Computed values

We ran PBEsol on B2 S4 Sr1 in Cccm (remark: doubtful) and found that its hole mass (harmonic mean over directions) is 0.696 m_e.
When ordered AlP0.4As0.2Sb0.4 in I-4m2 is calculated with PBEsol (remark: doubtful), the hole mass (harmonic mean over directions) is 0.265 m_e.
When MgZn2CdTe4 in Pm is calculated with r2SCAN, the hole mass (harmonic mean over directions) is 0.309 m_e.
We ran r2SCAN on ordered AlAs0.75Sb0.25 in R3m and found that its hole mass (harmonic mean over directions) is 0.279 m_e.
We ran r2SCAN+rVV10 on ordered Cs1.5Rb0.5AgBi in Pm and found that its hole mass (harmonic mean over directions) is 1.769 m_e.
When B1 Ba1 Li1 O3 in C2/m is calculated with OFR2, the hole mass (harmonic mean over directions) is 2.972 m_e.
When ordered Sc0.25In0.5Al0.25N in R-3m is calculated with LDA, the hole mass (harmonic mean over directions) is 0.580 m_e.
When Ga1 In1 S1 Se2 in Cc is calculated with r2SCAN, the hole mass (harmonic mean over directions) is 0.519 m_e, the highest zone-centre vibration of the computed cell is 371.7 cm⁻¹ and the energy of mixing from In2SSe2 and Ga2SSe2 in the I41md structure is -2.972 meV/atom.
We ran r2SCAN on Zn3CdSeS2Te in Cm and found that its hole mass (harmonic mean over directions) is 0.328 m_e, its highest zone-centre vibration of the computed cell is 298.5 cm⁻¹ and its energy of mixing from Zn4SeS2Te and Cd4SeS2Te in the Cm structure is -15.89 meV/atom.
When Be1 Mg3 S4 in P-43m is calculated with r2SCAN+D4, the hole mass (harmonic mean over directions) is 0.755 m_e and the highest zone-centre vibration of the computed cell is 470.4 cm⁻¹.
We ran HISS on ordered Mo0.25W0.75O3 in P1 (remark: doubtful) and found that its hole mass (harmonic mean over directions) is 1.474 m_e.
We ran PBEsol on Hf1 Lu1 Nb1 O6 in P-31c (remark: doubtful: two programs disagree under PBEsol) and found that its hole mass (harmonic mean over directions) is 1.181 m_e.
When Br5 Li3 Tl2 in C2/m is calculated with HSE06, the hole mass (harmonic mean over directions) is 0.656 m_e.
When ordered Mg0.25Cd0.5Zn0.25Se in R3m is calculated with AM05+U, the hole mass (harmonic mean over directions) is 0.281 m_e.
We ran r2SCAN+D3(BJ) on MgAgAsO4 in Cmcm (remark: doubtful) and found that its hole mass (harmonic mean over directions) is 2.413 m_e.
When Cd6 S4 Se1 Te1 in Cm is calculated with r2SCAN, the hole mass (harmonic mean over directions) is 0.371 m_e, the highest zone-centre vibration of the computed cell is 283.4 cm⁻¹ and the energy of mixing from Cd6S5Se and Cd6Te5Se in the P31m structure is 9.016 meV/atom.